First-principles data

Calculations on the Ru-Pt-Ni-Al compound RuPtNiAl₃ (space group No. 99) with LDA yield a density of states within about 0.2 eV of the Fermi level of 0.292 states/eV per atom.